First-principles data

We ran DFT-HSE06 on substitutional Al on the Mg site (Al_{Mg}) in tetragonal MgBeZn2O4 [#121] (site fraction 1/4) and found that its computed largest eigenvalue gap in the neighborhood of the Fermi level is 3.533 eV and its computed ε(lowest unoccupied) − ε(highest occupied) is 0.000 eV.